Simulation summary

| Crystal | Symmetry | Case | Functional | Remark | Electron effective mass [m₀] | experiment |
|---|---|---|---|---|---|---|
| silicon dioxide (SiO2) | Pna2_1, No. 33 | +3% (001) biaxial strain | SCAN | - | 0.56 | SiO2 (amorphous): electron mass = 0.5 m_e (film, tunnelling effective mass, thermally grown thin oxide, Fowler-Nordheim tunnelling) |
| ordered Ge0.25Si0.75O2 | Cmmm, No. 65 | +1.6% biaxial (001) strain at constant perpendicular cell length | GGA-PBE | - | 0.40 | - |
| MgSnS2 | P4mm | - | rev-vdW-DF2 | - | 0.36 | - |
| Ge2InSbTe5 | Cm, No. 8 | +4.5% biaxial (100) strain at constant perpendicular cell length | GGA-PBE | doubtful: the gap is so narrow that the bands may be inverted | 0.19 | - |
| rock-salt lithium chloride | - | +1% (001) biaxial strain | WC | - | 0.46 | - |
| ordered Sn0.5Ge0.5O2 | Pmn2_1, No. 31 | +1.5% uniaxial strain parallel to [100] | revPBE+D3 | - | 0.16 | - |
| SrAl2ZrO6 | P4/mmm, No. 123 | under 9 GPa | GGA-PBEsol | - | 0.57 | - |
| ordered Ba0.5Sr0.5TiO3 | Cmmm, No. 65 | constrained to the BaSrHf2O6 lattice | GGA-PBE | doubtful | 0.68 | - |
| ordered GeS0.5Se0.5 | Amm2, No. 38 | - | r2SCAN+rVV10 | - | 0.26 | - |
| SnGe2Si3N8 | Pm | at 15 GPa | DFT-LDA | - | 0.49 | - |
| HfZr2TiO8 | I-42m | +1.5% uniaxial strain along [110], other dimensions held | GGA-PBEsol | doubtful | 2.81 | - |
| monoclinic caustic soda | P2_1/m, No. 11 | +2% (001) biaxial strain | r²SCAN | - | 0.50 | - |